compound & symmetry & system & functional & remark & result \\
\hline
lithium thiophosphate (Li$_3$PS$_4$) & I$\bar{4}$2m & (100)-oriented surface, film 11.1 angstroms in thickness & DFT (r2SCAN) & - & electron affinity 3.33 eV \\
RuMnP$_2$ (100) & Pmn2$_1$ & film 5.9 angstroms in thickness & DFT (PBEsol) & doubtful & work function 4.80 eV \\
YScInN3 & Imm2 & (010) surface, 7.1 Å film & DFT (PBE) & - & surface energy γ 0.90 J/m² \\
ZnHgSSe (11$\bar{2}$0) & R3m & film 4.1 angstroms in thickness & DFT (PBEsol) & - & calculated E$_{gap}$ 1.72 eV \\
2H-cesium nickel fluoride & - & neutral V$_{Cs}$ defect, 30-atom supercell & DFT (PBE) & - & total magnetic moment per cell 13 μ_B; maximum site-projected spin moment 1.735 μ_B \\
AlInMgO$_4$ & R3m & Bi$_{Mg}$ defect, on 1 of 4 sublattice sites & DFT (PBEsol) & - & a-axis lattice constant 3.325 Å; c-axis lattice parameter 26.07 Å; mean dopant-site bond length (CN = 4) 2.228 Å; change in cell volume per atom 6.082 % \\
chalcopyrite cadmium germanium arsenide & - & Se$_{As}$ defect, on 1 of 16 sublattice sites & DFT (r2SCAN) & - & a-axis lattice constant 5.993 Å; c-axis lattice parameter 11.39 Å; mean dopant-site bond length (CN = 4) 2.653 Å; change in cell volume per atom 1.071 % \\
matlockite-type BaFCl & P4/nmm & neutral Ba vacancy, 24-atom cell & DFT (r2SCAN) & - & total magnetic moment per cell 2 μ_B; maximum site-projected spin moment 0.284 μ_B \\